Calculated properties

PBEsol predicts that a lithium-on-ruthenium substitution in Heusler TiRu₂Al [#225] (1-in-16 replacement) (remark: doubtful) has a density of electronic states g(E) within roughly 0.4 eV on either side of the Fermi level of 0.632 states/eV per atom.

LDA gives Sn₃SiGe₄ [#215] a density of electronic states g(E) within roughly 0.4 eV on either side of the Fermi level of 0.059 states/eV per atom and an excess enthalpy over a mechanical mixture of F4̄3m SiGe and F4̄3m SnGe of 26.03 meV per atom.